Simulation summary

C19Cr2Fe3O19Sb2 (P-1, No. 2), -3% axial strain in the [010] direction | DFT-r2SCAN | theoretical band gap: 1.87 eV
orthorhombic BeSiN2 (Pna21, No. 33), biaxial ε∥ = -0.75%, (001) plane | PET-OMAD-S (machine-learned potential) | energy relative to the unstrained cell: 1.777 meV/atom | mean in-plane stress, positive in tension: -4.573 GPa